Calculated properties

optB88-vdW//rev-vdW-DF2 predicts that the SiCl3I* → SiCl3* + I* step on ruthenium/silicon-terminated CsCl-type RuSi(110) (remark: not checked against measurements) has a surface reaction energy ΔE, each adsorbate in its own cell of -1.66 eV. optB88-vdW//rev-vdW-DF2 predicts that CH3CHOH* → CH2CHOH* + H* on Cu(111) (remark: not checked against measurements) has a surface reaction energy ΔE, each adsorbate in its own cell of 0.00 eV. r2SCAN+rVV10 predicts that the reaction Hf-O + HCl → Hf-Cl + H-O of one molecule with one Hf-O bond in HfSiO4 glass (for a single typical 2.16 Å bond, target Hf 7-fold coordinated by O, leaving O attached to 1 Si and 2 Hf at 91° and 137° to the bond) (remark: this method missed its lab check on reaction energies; a learned potential made the glass; the search is unsure in glasses with a metal; the attacked bond doesn't fully break) has a product-state energy with the free molecule plus empty glass as the zero of energy (negative = more stable) of 0.35 eV. r2SCAN+rVV10 gives the reaction GeH4 → GeH3* + H* (dissociative adsorption) on bare Ir(111) (1.02 nm² cell) (remark: not checked against measurements; other bonds change too) a reaction energy relative to the separated reactants of -2.66 eV. RPBE//rev-vdW-DF2 predicts that the reaction N2H4* + Cl* → NH2NH* + HCl* on Rh(111) precovered with 4.0 Cl per nm² (supercell area of 1.01 nm²) (remark: not checked against measurements; an adsorbed state may be short-lived) has a surface reaction energy ΔE, each adsorbate in its own cell of 0.94 eV. r2SCAN+rVV10//rev-vdW-DF2 gives the dissociation of adsorbed RhH(PF3)4 into adsorbed Rh(PF3)4 and H on the Al/Rh-terminated RhAl(110) surface (remark: this method puts whole depositions too far uphill) a surface reaction energy ΔE, each adsorbate in its own cell of -1.75 eV. r2SCAN+rVV10//rev-vdW-DF2 predicts that BH2Br* → BH2* + Br* on W(110) (remark: not checked against measurements) has a surface reaction energy ΔE, each adsorbate in its own cell of -1.12 eV. RPBE//r2SCAN+rVV10 gives the etch step (*N)2SiF2 + HF(g) → (*N)SiF3 + *NH (HF breaking the Si-N back bond; once the site has reacted with 1 HF; the site also has a dative bond to *NH2) on β-Si3N4(0001) (F: 6.0 nm⁻², NH: 6.0 nm⁻²) (cell area 1.50 nm²) (remark: not checked against measurements; other bonds change too) a reaction energy from separated reactants to product of -1.55 eV and an energy of reaction from isolated reactants to product at the most favorable site sampled of -1.56 eV. r2SCAN+rVV10//rev-vdW-DF2 predicts that the reaction SiF2CH3* → CH3* + SiF2* on Ni/Si-terminated NiSi(111) (remark: not checked against measurements) has a surface reaction energy ΔE, each adsorbate in its own cell of -0.47 eV. RPBE//r2SCAN+rVV10 gives the reaction Co(C5H5)(CO)* → Co(C5H5)* + CO* (further dissociation; following CoCp(CO)2 → Co(C5H5)(CO)* + CO*; the grafted Co is bonded to three Ru of the surface) on clean ruthenium (0001) surface (1.01 nm² supercell) (remark: not checked against measurements) a reaction energy of 0.21 eV. HSE06-D3(BJ)//r2SCAN+rVV10 gives the reaction Pb (adatom) + Si (top layer) → Pb (top layer) + Si (adatom) (an adatom's exchange into the top layer) on biaxially strained (−3.0%) clean Si(001)-(2×1) (2.22 nm² supercell) (remark: not checked against measurements) a reaction energy of 0.46 eV. RPBE//r2SCAN+rVV10 gives the etch step *ReCl + *Cl → ReCl2(g) (the Re is an adatom, and takes Cl from the terrace) on Re(0001) with 3.8 Cl per nm² on its terrace (1.05 nm² cell) (remark: not checked against measurements) a reaction energy to the adsorbed products, before desorption of 0.12 eV and a ΔE_r to the lowest-energy adsorbed product found of 0.03 eV. ωB97M-V//r2SCAN+rVV10 predicts that the reaction O-H* + butanal → O-(butanal·H)* on amorphous SiO2 with 4.1 OH per nm² (1.45 nm² cell) (remark: not checked against measurements; one patch of a glass that a learned potential made; the slab has a lower form) has a reaction energy from the separated reactants to the adsorbed products of -0.76 eV. HSE06-D3(BJ)//r2SCAN+rVV10 predicts that the reaction SiH2Cl2 → SiH2Cl* + Cl* on clean (100) surface of Si0.5Ge0.5 with p(2×2) ordering of buckled dimers (surface cell area 1.22 nm²) (remark: not checked against measurements; one random arrangement of the alloy) has a reaction energy from the separated reactants to the adsorbed products of -2.00 eV. optB88-vdW//rev-vdW-DF2 predicts that the surface reaction Mo(N(CH3)2)_ads → Mo_ads + N(CH3)2_ads on Mo(321) (remark: this method puts whole depositions too far uphill) has a surface reaction energy ΔE, each adsorbate in its own cell of -0.38 eV. r2SCAN+rVV10//rev-vdW-DF2 gives CH3N(C)CH2C(CH2)O* → CH3N(C)CH2C(CH)O* + H* on Ni(111) (remark: not checked against measurements) a surface reaction energy ΔE, each adsorbate in its own cell of 0.13 eV. rev-vdW-DF2//r2SCAN+rVV10 predicts that the reaction MoO2Br2 → MoO2* + Br* + Br* (in which further bonds part too) on bare TiSi2 (C54) (001) (surface cell area 1.57 nm²) (remark: not checked against measurements; other bonds change too; the slab has a lower form) has a reaction energy from the separated reactants to the adsorbed products of -6.00 eV. r2SCAN+rVV10//rev-vdW-DF2 gives C6* chain scission to CCCC* and C2* over Al-terminated Al3Ti(110) (chain-C6: a chain of bare carbon atoms) (remark: not checked against measurements) a surface reaction energy ΔE, each adsorbate in its own cell of 0.60 eV. rev-vdW-DF2//r2SCAN+rVV10 predicts that the etch step *PtCl2 + *Cl → PtCl3(g) (the Pt is an adatom, and takes Cl from the terrace) on Pt(111) with 3.7 Cl per nm² on its terrace (1.07 nm² cell) (remark: not checked against measurements; its electronic state is in doubt; the open-shell product is less sure) has an energy change of reaction through to fully separated products of 3.58 eV, an energy of the desorbed gaseous product relative to its adsorbed state of 3.72 eV and a desorption energy of the gas-phase product from its most stable adsorbed configuration found of 3.79 eV. optB88-vdW//rev-vdW-DF2 predicts that the reaction cyclo[CH(SiI)CHCHCHCH]* → (Cp)* + SiI* on Si-terminated TaSi2(10-12) (remark: not checked against measurements) has a surface reaction energy ΔE, each adsorbate in its own cell of -0.04 eV. rev-vdW-DF2//r2SCAN+rVV10 predicts that the reaction O-[C3H9Si]* + MoF6 → O-MoF5* + [C3H9Si]F at a full inhibitor layer of (dimethylamino)trimethylsilane (bound by SiMe3(NMe2) + H* → SiC3H9* + C2H7N; 2.7 per nm²), less one molecule per cell, on amorphous Al2O3 surface bearing 7.2 OH groups per nm² (surface cell area 1.11 nm²) (remark: not checked against measurements; one patch of a glass that a learned potential made; the slab has a lower form) has a reaction energy from the separated reactants to the adsorbed products of -1.33 eV and a reaction energy between isolated reactants and isolated products of -0.99 eV. rev-vdW-DF2 predicts that the reaction Al(C2H5)Br2* → AlBr2* + C2H5* on Al/Sc-terminated Al3Sc(111) (remark: this method puts whole depositions too far uphill) has a surface reaction energy ΔE, each adsorbate in its own cell of 0.36 eV. r2SCAN+rVV10//rev-vdW-DF2 predicts that H* + MoF5* → HF* + MoF4* on Si-terminated tetragonal MoSi2(112) (remark: this method puts whole depositions too far uphill) has a surface reaction energy ΔE, each adsorbate in its own cell of 1.22 eV. rev-vdW-DF2 gives I loss from SiI3N(C(CH3)(NCH3))(CH3)* to give SiI2N(C(CH3)(NCH3))(CH3)* + I* on the Ni-terminated (100) facet of δ-Ni2Si (axis order b < a < c) (remark: not checked against measurements; a lower, chelated state may have been missed) a surface reaction energy ΔE, each adsorbate in its own cell of -2.13 eV. r2SCAN+rVV10 gives the reaction Si-O + HCl → Si-Cl + H-O of one molecule with one Si-O bond in organosilicate glass (SiCOH) with CH3/Si = 1/3 (Si30C10O55H30 model) (attack on the Si of an SiO4 unit at one 1.62 Å bond chosen for a low saddle point, leaving O shared by 2 Si with a bridging angle of 122°) (remark: this method missed its lab check on reaction energies; the glass is a bond-switching model) a product-state energy with the free molecule plus empty glass as the zero of energy (negative = more stable) of 0.21 eV. RPBE//rev-vdW-DF2 predicts that the loss of one CH2C(CH)CH2 ligand from Ru(CH2C(CH)CH2)(CO)3* to form Ru(CO)3* and CH2C(CH)CH2* on aluminum-terminated RuAl(100) (remark: this method puts whole depositions too far uphill) has a surface reaction energy ΔE, each adsorbate in its own cell of -0.97 eV. HSE06-D3(BJ)//r2SCAN+rVV10 gives the reaction O-H* + HfCl4 → O-HfCl3* + HCl at a full inhibitor layer of butylphosphonic acid (bound by BuPO3H2 + OH* → PC4H10O3* + H2O; 3.4 per nm²) on amorphous TiO2 with 4.1 OH per nm² (1.46 nm² cell) (remark: not checked against measurements; a surface atom is drawn up, over an unknown barrier; one patch of a glass that a learned potential made; other bonds change too) a reaction energy between isolated reactants and isolated products of 0.85 eV. rev-vdW-DF2//r2SCAN+rVV10 predicts that the reaction MoCl5 → MoCl4* + Cl* at a full inhibitor layer of ethanol (bound by EtOH → C2H5O* + ½ H2; 6.7 per nm²) on bare TiN(100) (1.78 nm² cell) (remark: not checked against measurements; a product has no bond to the surface, and might desorb) has a reaction energy from the separated reactants to the adsorbed products of -1.10 eV. RPBE//rev-vdW-DF2 gives the reaction Ta(NH)Br3* + H* → Ta(NH)Br2* + HBr* on N-terminated ε-TaN(10-11) (remark: this method puts whole depositions too far uphill) a surface reaction energy ΔE, each adsorbate in its own cell of 1.32 eV. RPBE//rev-vdW-DF2 gives the conversion of adsorbed Mo(NH3)Cl to adsorbed Mo(HCl)(NH2) on Mo/N-terminated β-Mo2N(001) (remark: this method puts whole depositions too far uphill) a surface reaction energy ΔE, each adsorbate in its own cell of 1.63 eV. optB88-vdW//rev-vdW-DF2 predicts that the reaction Al(CH3)2Br* → Al(CH3)2* + Br* on Al-terminated γ-TiAl(110) (remark: this method puts whole depositions too far uphill) has a surface reaction energy ΔE, each adsorbate in its own cell of 0.30 eV.